Formula  Case  Theory  Shortest bond from adsorbate Nb to surface Cu [Å]  Shortest bond from adsorbate O to surface Cu [Å]  Largest change in Nb-O bond length on adsorption [Å]  Largest change in C-O bond length on adsorption [Å]  Largest change in C-H bond length on adsorption [Å]
Nb(OEt)5 adsorbed on bare Cu(111)  coverage 0.67 per nm², intact  r²SCAN+rVV10  2.98  2.03  0.110  0.024  0.010